4H-SiC [P63mc], Pd on Si's site, 4H polytype, charge -1, spin 3/2, on the hexagonal site of Si, about C3v symmetry by HSE06 → spin population summed over all C atoms 1.66 electrons, spin population summed over all Pd atoms 1.02 electrons, spin population summed over all Si atoms 0.32 electrons